- Al2 As4 Ga4 P1 Sb1 (space group C2, No. 5): MACE-MPA-0 (machine-learned potential) bulk modulus 67 GPa
- Hf1 Pt2 Se5 Te1 (space group Cm, No. 8): DFT-PBEsol bulk modulus 32 GPa